formula & symmetry & functional & result \\
\hline
LiH$_{2}$C$_{5}$O$_{4}$ & P$\bar{1}$ & r2SCAN & Li root mean square displacement (1D RMSD) at 0 K 0.084 angstrom; H root mean square displacement (1D RMSD) at 0 K 0.126 angstrom; C root mean square displacement (1D RMSD) at 0 K 0.059 angstrom; O root mean square displacement (1D RMSD) at 0 K 0.072 angstrom \\
double perovskite La$_{2}$FeCrO$_{6}$ & P2$_{1}$/c & r2SCAN+U & La root mean square displacement (1D RMSD) at 0 K 0.033 angstrom; Fe root mean square displacement (1D RMSD) at 0 K 0.037 angstrom; Cr root mean square displacement (1D RMSD) at 0 K 0.035 angstrom; O root mean square displacement (1D RMSD) at 0 K 0.057 angstrom \\
RbBaPO$_{4}$ & Pnma & r2SCAN & Rb root mean square displacement (1D RMSD) at 0 K 0.047 angstrom; Ba root mean square displacement (1D RMSD) at 0 K 0.038 angstrom; P root mean square displacement (1D RMSD) at 0 K 0.043 angstrom; O root mean square displacement (1D RMSD) at 0 K 0.064 angstrom \\
InCrSe3 & Pnma & r2SCAN+rVV10 & In root mean square displacement (1D RMSD) at 0 K 0.043 angstrom; Cr root mean square displacement (1D RMSD) at 0 K 0.044 angstrom; Se root mean square displacement (1D RMSD) at 0 K 0.044 angstrom \\
K$_{6}$O$_{2}$IBr & P4/mmm & r2SCAN+rVV10 & K root mean square displacement (1D RMSD) at 0 K 0.071 angstrom; O root mean square displacement (1D RMSD) at 0 K 0.068 angstrom; I root mean square displacement (1D RMSD) at 0 K 0.050 angstrom; Br root mean square displacement (1D RMSD) at 0 K 0.062 angstrom \\
delafossite AgAlO$_{2}$ & R$\bar{3}$m & r2SCAN & Ag root mean square displacement (1D RMSD) at 0 K 0.037 angstrom; Al root mean square displacement (1D RMSD) at 0 K 0.042 angstrom; O root mean square displacement (1D RMSD) at 0 K 0.049 angstrom \\
Na$_{3}$LiP$_{2}$O$_{7}$ & C222$_{1}$ & r2SCAN & Na root mean square displacement (1D RMSD) at 0 K 0.071 angstrom; Li root mean square displacement (1D RMSD) at 0 K 0.081 angstrom; P root mean square displacement (1D RMSD) at 0 K 0.044 angstrom; O root mean square displacement (1D RMSD) at 0 K 0.064 angstrom \\
tetragonal MnFeAs & P4/nmm & r2SCAN & Mn root mean square displacement (1D RMSD) at 0 K 0.047 angstrom; Fe root mean square displacement (1D RMSD) at 0 K 0.043 angstrom; As root mean square displacement (1D RMSD) at 0 K 0.039 angstrom \\
BaPt$_{2}$O$_{6}$ & P$\bar{3}$1m & r2SCAN & Ba root mean square displacement (1D RMSD) at 0 K 0.040 angstrom; Pt root mean square displacement (1D RMSD) at 0 K 0.029 angstrom; O root mean square displacement (1D RMSD) at 0 K 0.058 angstrom \\
Pr$_{2}$O$_{2}$S & P$\bar{3}$m1 & r2SCAN & Pr root mean square displacement (1D RMSD) at 0 K 0.031 angstrom; O root mean square displacement (1D RMSD) at 0 K 0.056 angstrom; S root mean square displacement (1D RMSD) at 0 K 0.050 angstrom \\
MgFeCrO$_{4}$ & P4$_{1}$22 & r2SCAN+U & Mg root mean square displacement (1D RMSD) at 0 K 0.048 angstrom; Fe root mean square displacement (1D RMSD) at 0 K 0.037 angstrom; Cr root mean square displacement (1D RMSD) at 0 K 0.035 angstrom; O root mean square displacement (1D RMSD) at 0 K 0.051 angstrom \\
HfP$_{2}$S$_{6}$ & P4$_{2}$/m & r2SCAN & Hf root mean square displacement (1D RMSD) at 0 K 0.037 angstrom; P root mean square displacement (1D RMSD) at 0 K 0.048 angstrom; S root mean square displacement (1D RMSD) at 0 K 0.058 angstrom \\
Nb$_{3}$Co$_{2}$Si & Fd$\bar{3}$m & r2SCAN & Nb root mean square displacement (1D RMSD) at 0 K 0.037 angstrom; Co root mean square displacement (1D RMSD) at 0 K 0.039 angstrom; Si root mean square displacement (1D RMSD) at 0 K 0.045 angstrom \\
LuBi$_{2}$O$_{4}$Cl & P4/mmm & r2SCAN & Lu root mean square displacement (1D RMSD) at 0 K 0.031 angstrom; Bi root mean square displacement (1D RMSD) at 0 K 0.029 angstrom; O root mean square displacement (1D RMSD) at 0 K 0.055 angstrom; Cl root mean square displacement (1D RMSD) at 0 K 0.064 angstrom \\
Ca$_{2}$FeTaO$_{6}$ & P2$_{1}$/c & r2SCAN+U & Ca root mean square displacement (1D RMSD) at 0 K 0.048 angstrom; Fe root mean square displacement (1D RMSD) at 0 K 0.038 angstrom; Ta root mean square displacement (1D RMSD) at 0 K 0.027 angstrom; O root mean square displacement (1D RMSD) at 0 K 0.056 angstrom \\
chalcopyrite MgSiAs$_{2}$ & I$\bar{4}$2d & r2SCAN & Mg root mean square displacement (1D RMSD) at 0 K 0.061 angstrom; Si root mean square displacement (1D RMSD) at 0 K 0.049 angstrom; As root mean square displacement (1D RMSD) at 0 K 0.043 angstrom \\